{"formula": "Br2Co3S2", "sg": "P-4m2, #115", "xc": "r2SCAN+rVV10", "volume [Å³/atom]": 21.6}